Computed values

- rhombohedral Zn4SSeTe2 (R3m): GGA-PBEsol average electron effective mass 0.09 m_e